First-principles data

orthorhombic Yb-Au compound YbAu3(001) in Pmmn, no. 59, 10.4 Å film | DFT-PBEsol | E_vac − EF 3.40 eV